DFT results

According to rSCAN, Co1 Ge1 Ni1 Si1 (space group Pmm2) (remark: doubtful: it includes the strain energy of another functional's geometry) has a formation energy of -0.16 eV per atom.